{"formula": "gas-phase dissociative ionization e⁻ + AuMe(CO) → Au(CO) + CH3⁺ + 2 e⁻", "xc": "ωB97M-V//ωB97X-D3(BJ)", "remark": "not checked against measurements", "Eth (thermochemical, 0 K) [eV]": 13.23}
{"formula": "Si substituting for C close to the interface of SiO2 with the polar 4H-SiC surfaces", "case": "0.4 Å into the 4H-SiC from interface 2, the C face, (000-1), of 4H-SiC against SiO2, at a site bonded to 4 Si, Fermi level at the VBM of 4H-SiC, against Si and graphite", "xc": "HSE", "remark": "one site in one model; not checked against measurements", "formation energy of the +1 charge state [eV]": 3.01, "formation energy of the 0 charge state [eV]": 3.39, "formation energy of the -1 charge state [eV]": 8.08}
{"formula": "bare Ru(0001)", "case": "reaction HfCpCl3 → Hf(C5H5)Cl2* + Cl* (HfCpCl3 = trichloro(cyclopentadienyl)hafnium) at a full inhibitor layer of butanethiol (bound by BuSH → C4H9S* + ½ H2; 5.7 per nm²), less one molecule per cell,, 1.57 nm² cell, gas at 10 Pa", "xc": "transition-state theory on rev-vdW-DF2//r2SCAN+rVV10", "remark": "not checked against measurements; from a constrained structure, not a true saddle; the inhibitors move aside, over an unknown barrier; the top may be a constrained point on the way into the layer; with estimated vibrations", "log10 of the surface reaction rate constant relative to the adsorbed state, k in s⁻¹, T = 250 °C": -0.2}
{"formula": "amorphous InGaZnO4", "case": "O atom (bonded to 1 In and 2 Ga; 3.62 Å from the defect) at interstitial H (charge -1; as H on metal; nearest metals Ga at 1.6 Å, Zn at 2.9 Å, Ga at 3.2 Å, In at 3.2 Å and Ga at 3.3 Å)", "xc": "LAK on r2SCAN geometries", "remark": "such values missed their lab check; a learned potential made the glass; usually not the lowest form at this charge", "¹⁷O C_Q [MHz]": 4.54}
{"formula": "gas-phase reaction RhCp(CO)(PH3) → RhCp(CO) + PH3", "xc": "PBE0-D3(BJ)", "reactant Rh-P distance to the leaving group [Å]": 2.203, "Wiberg-Mayer bond order to the leaving group (total)": 0.70, "relaxed force constant of the breaking bond [N/m]": 217, "total Bader charge of the departing ligand in the reactant complex [e]": 0.22, "De to unrelaxed fragments [kJ mol⁻¹]": 223}
{"formula": "one Na atom on free-standing monolayer h-BN with a four-atom hole (one N and its three neighbours) whose 6 rim atoms each carry one H", "case": "where it lands", "xc": "r2SCAN+rVV10", "remark": "this method missed its lab check", "atom-to-midplane distance of the sheet [Å]": 3.22}
{"formula": "first intermediate in the aqueous cleavage of the Si-N bond of Si(OH)3-NH2 (a cluster model of silicon nitride) by water", "case": "6 further explicit waters, in pure water, associative path; at this point: adduct", "xc": "B3LYP-D4/C-PCM", "r(Si–N_leaving) [Å]": 1.950}
{"formula": "a-HfO2 (6.7 OH/nm²)", "case": "reaction O-H* + MoO2Cl2 → O-MoO2Cl* + HCl at a full inhibitor layer of butylphosphonic acid (bound by BuPO3H2 + OH* → PC4H10O3* + H2O; 3.3 per nm²), less one molecule per cell,, 1.19 nm² cell, gas at 10 Pa", "xc": "transition-state theory on r2SCAN+rVV10", "remark": "not checked against measurements; one patch of a glass that a learned potential made; with estimated vibrations", "Arrhenius activation energy of the surface reaction starting from the adsorbed state at 400 °C [eV]": 0.82, "log10(ν / s⁻¹) of the reaction out of the adsorbed state at 400 °C": 13.2, "log10 of the surface reaction rate constant relative to the adsorbed state, k in s⁻¹, T = 400 °C": 7.1, "common logarithm of the rate coefficient for the reverse process (per second) at 400 °C": 10.9, "lg of the reactive collision probability at the surface at 400 °C": -3.3}
{"formula": "amorphous-phase ZrO2", "case": "one H2O molecule, at one cell's lowest site, centred 2.34 Å from the nearest atom of the undisturbed glass, closest contact H to O 1.57 Å", "xc": "rev-vdW-DF2 on r2SCAN+rVV10 geometries", "remark": "not checked against measurements; a learned potential made the glass; for the intact gas, which may also react with the glass", "gas insertion energy E_ins (w.r.t. the free gas, negative for binding) [eV]": -0.77}
{"formula": "yttrium and niobium co-doped tetragonal-phase ZrO2 (P42/nmc), at 6.25% and 6.25% of cation sites, respectively", "case": "stress-free, one quasi-random Zr28Y2Nb2O64 cell", "xc": "r2SCAN+rVV10", "remark": "not checked against measurements", "bulk modulus (Voigt–Reuss–Hill average) [GPa]": 188, "shear modulus G (VRH) [GPa]": 67}
{"formula": "unimolecular decomposition of SiClI(g) to SiI(g) and Cl(g)", "xc": "ωB97M-V//ωB97X-D3(BJ)", "remark": "not checked against measurements", "bond cleavage energy at 0 K [eV]": 4.40}
{"formula": "additional sodium atom in the amorphous WO3 matrix", "case": "charge +1, mean over cells", "xc": "r2SCAN+rVV10 on r2SCAN geometries", "remark": "not checked against measurements; a learned potential made the glass", "migration energy barrier to a distance of 10 Å, referenced to the lowest site [eV]": 0.73}